DFT results

Q: What does HSE give for a pair made of a Sc-for-Hf substitution and a N-for-O substitution in HfZrO₄ (Pc) (polar orthorhombic phase, Hf and Zr in alternate (001) planes, charge +3, spin 1/2, on the O site with 2 Hf and 1 Zr at a mean 2.11 Å, about C1 symmetry, nucleus: Zr with 7 O at 2.09 to 2.31 Å, 3.06 Å from the atom with the most spin)?
A: The e²qQ/h (⁹¹Zr) is -43.0 MHz, the asymmetry parameter η is 0.50, the spin-up minus spin-down electron count in the atom's Voronoi cell is 0.010 electrons, the local s-channel spin population (PAW-sphere projection) is 0.003 electrons, the spin-up minus spin-down p occupation in the atom's PAW sphere is 0.002 electrons and the Nd↑ − Nd↓ in the atom's PAW sphere is 0.004 electrons.

Q: What does HSE give for a pair made of a Ta-for-Zr substitution and a Ga-for-Zr substitution in monoclinic ZrO₂ (P2₁/c) (charge -1, spin 1/2, about C1 symmetry, nucleus: Zr with 7 O at 2.04 to 2.28 Å, 3.42 Å from the atom with the most spin) (remark: not checked against measurements)?
A: The e²qQ/h (⁹¹Zr) is -22.0 MHz and the asymmetry parameter η is 0.32.

Q: What does DD-PBE0 on HSE06 geometries give for a pair made of the O vacancy and a Zr-for-Hf substitution in monoclinic HfO₂ (charge +1, spin 1/2, on the O site with 3 Hf at a mean 2.08 Å, about C1 symmetry, nucleus: Zr with 6 O at 2.03 to 2.24 Å, part of the defect and with the most spin)?
A: The e²qQ/h (⁹¹Zr) is -55.6 MHz and the spin-up minus spin-down electron count in the atom's Voronoi cell is 0.290 electrons.

Task: estimate the DD-PBE0 on HSE06 geometries result for a pair made of the O vacancy and a N-for-O substitution in ZrSiO₄ (I4₁/amd) (charge +2, spin 1/2, about Cs symmetry, nucleus: Zr with 6 O at 2.01 to 2.22 Å and 1 N at 2.28 Å, 2.28 Å from the atom with the most spin).
Answer: e²qQ/h (⁹¹Zr) -59.9 MHz and spin-up minus spin-down electron count in the atom's Voronoi cell -0.014 electrons